First-principles data

compound & space group & case & functional & result \\
\hline
TiMoSn intermetallic & I4/mmm & (110)-oriented surface, thickness t = 4.4 Å & r²SCAN+D3(BJ) & WF 4.2 eV \\
YZr2Zn & P4mm & - & HSE06 & calculated E_g 0.0 eV \\
Ca2RuIrSn4 intermetallic & Amm2 & Ag(Ir), site fraction 1/4 & HSE06 & DOS near E_F (about ±0.4 eV) 0.353 states/eV per atom \\
Ba2MgS2I2 & I4/mmm & (100)-oriented surface, thickness t = 12.4 Å & PBEsol & calculated minimum direct energy gap 2.321 eV \\